At the HSE06 + SOC level, free holes in InTeBr [P21/c] shows a peak τ-scaled power factor σS²/τ at 300 K of 3.6 ×10¹⁰ W/(m K² s), a peak τ-scaled power factor σS²/τ at 600 K of 9.5 ×10¹⁰ W/(m K² s) and a peak τ-scaled power factor σS²/τ at 900 K of 16 ×10¹⁰ W/(m K² s). At the r2SCAN + SOC level, conduction-band electrons in ScGaO3 [C2/c] shows a peak relaxation-time-normalized power factor at 300 K with S at least 100 μV K⁻¹ in absolute value of 3.0 ×10¹⁰ W/(m K² s) and a peak relaxation-time-normalized power factor at 600 K with S at least 100 μV K⁻¹ in absolute value of 9.8 ×10¹⁰ W/(m K² s).